{"compound": "TcV2Ti9Sr2Na2O28", "space_group": "R-3, no. 148", "method": "r2SCAN+U", "enthalpy of formation [eV per atom]": -2.94}